Calculated properties

| Formula | Symmetry | System | Method | Average DOS within approximately ±0.2 eV of the Fermi level [states/eV per atom] |
|---|---|---|---|---|
| Hf2Si | I4/mcm | +3% uniaxial strain along [100] | WC | 0.414 |